DFT results

monoclinic hafnia [P2_1/c], technetium dopant on a hafnium site, charge +2, spin 1/2, about C1 symmetry, nucleus: Hf with 7 O at 2.02 to 2.27 Å, 3.32 Å from the atom with the most spin; DD-PBE0 on HSE06 geometries; net spin on the atom (in its Voronoi cell) 0.001 electrons